{"formula": "2H-tantalum disulphide", "sg": "P6₃/mmc", "case": "bismuth incorporated on the tantalum sublattice (Bi_{Ta}), with 12.5% bismuth", "xc": "mBEEF", "remark": "doubtful: the cells may differ in a second way, such as a distortion that only some of them made, so their differences needn't come from the stated change", "density of states within about 0.4 eV of the Fermi level [states/eV per atom]": 0.459}
{"formula": "Au₃Zn₁₃", "sg": "Amm2", "case": "neutral gold antisite on the zinc site (Au_{Zn}) (site 4 of 7), calculated in a cell of 32 atoms", "xc": "HSE06", "remark": "doubtful", "density of states within about 0.4 eV of the Fermi level [states/eV per atom]": 0.227}
{"formula": "A15 V₃Pt", "case": "antimony incorporated on the platinum sublattice (Sb_{Pt}), 1 out of 8", "xc": "r²SCAN+SOC", "density of states within about 0.4 eV of the Fermi level [states/eV per atom]": 1.034}
{"formula": "In₃AlN₃As", "sg": "P3m1", "case": "neutral nitrogen vacancy defect (Vac_{N}) (site 3 of 3), calculated in a cell of 32 atoms", "xc": "PBEsol", "density of states within about 0.4 eV of the Fermi level [states/eV per atom]": 0.132}
{"formula": "Ti₂WMoS₈", "sg": "Pmm2", "xc": "LDA (VWN)", "density of states within about 0.4 eV of the Fermi level [states/eV per atom]": 0.570}
{"formula": "Rh₃Pt₅", "sg": "C2", "case": "neutral platinum vacancy defect (Vac_{Pt}) (next to 6 Pt and 6 Rh), calculated in a cell of 32 atoms", "xc": "r²SCAN+SOC", "density of states within about 0.4 eV of the Fermi level [states/eV per atom]": 1.413}
{"formula": "infinite-layer CaCuO₂", "case": "lutetium incorporated on the calcium sublattice (Lu_{Ca}), 1 out of 8", "xc": "PBEsol", "density of states within about 0.4 eV of the Fermi level [states/eV per atom]": 0.165}
{"formula": "D022 NbPd₃", "sg": "I4/mmm", "case": "gold incorporated on the palladium sublattice (Au_{Pd}) (site 1 of 2), 1 out of 27", "xc": "r²SCAN+D3(BJ)-ATM", "density of states within about 0.4 eV of the Fermi level [states/eV per atom]": 0.478}
{"formula": "Sc₄IrNi₂", "sg": "R3̄m", "case": "neutral hydrogen interstitial defect (Hᵢ), calculated in a cell of 28 atoms", "xc": "PBEsol", "density of states within about 0.4 eV of the Fermi level [states/eV per atom]": 0.617}
{"formula": "Sc₆GeS₅", "sg": "C2/m", "case": "boron incorporated on the sulfur sublattice (B_{S}) (site 3 of 3), 1 out of 20", "xc": "r²SCAN+rVV10", "density of states within about 0.4 eV of the Fermi level [states/eV per atom]": 0.384}
{"formula": "PdSe2", "sg": "Pa-3", "case": "Ti substituting for Pd, 1 in 8", "xc": "r²SCAN+SOC", "density of states within about 0.4 eV of the Fermi level [states/eV per atom]": 0.620}
{"formula": "Ti₇C₂N₅", "sg": "R3̄m", "case": "oxygen incorporated on the nitrogen sublattice (O_{N}) (site 2 of 3), with 20% oxygen", "xc": "MS-B86bl", "density of states within about 0.4 eV of the Fermi level [states/eV per atom]": 0.419}